Simulation summary

clean Si(100)-p(2×2) buckled-dimer surface after addition of 10.2 H atoms per nm², recoil ejection of SiH2 from the surface, kick along the outward normal to the group SiH2 as a whole, which has 2 Si-Si bonds to the surface and whose Si lies 1.27 Å below the highest atom, 1.18 nm² cell at 0 K
functional: r²SCAN molecular dynamics
remark: not checked against measurements
estimated outward kinetic energy of the ejected SiH2 after a recoil of 6.548 eV: 0.07 eV
estimated outward kinetic energy of the ejected SiH2 after a recoil of 6.836 eV: 1.02 eV
estimated outward kinetic energy of the ejected SiH2 after a recoil of 7.451 eV: 1.62 eV